First-principles data

Ag1 La1 Y1 Zn1(110) surface (P4mm), 5.1 Å thin film / HISS+SOC (remark: doubtful: it includes the strain energy of another functional's geometry) / surface energy: 0.99 J/m²
C6 N6 Na2 Pt1 (P-31m) / hybrid DFT (HSE06) / calculated band gap Eg: 7.21 eV
Mo10 Nb3 Ta2 Ti1 (Amm2) / hybrid DFT (HSE06) / calculated band gap Eg: 0.00 eV
Ag1 Ga1 Sc1 (P31m), Pt on the Ag site (PtAg) (next to 3 Ga and 6 Sc), on 1 of 9 sublattice sites / MACE-MPA-0 (machine-learned potential) / substitution energy E_sub: -2.23 eV
In4GaAs5 (I-4), (100) surface, 19.0 Å film / HISS / IP: 5.11 eV
In1 Na3 O8 P2 (C2/m), Sn on the P site (SnP), on 1 of 8 sublattice sites / GW (G₀W₀@r2SCAN) (remark: doubtful) / calculated largest gap near EF: 3.035 eV
La2 Ni1 O6 Ti1(11-20) surface (R-3), 5.6 Å thin film / PBEsol+DMFT (remark: not the ground state) / largest long-lived d-shell local moment in the paramagnetic state: 1.849 μ_B / maximum short-time (τ = 0) d-shell moment: 1.899 μ_B
W2STe3 (Pmn21), neutral W vacancy (next to 3 S and 3 Te), 24-atom cell, from the pure elements / rVV10 / E_form: 2.82 eV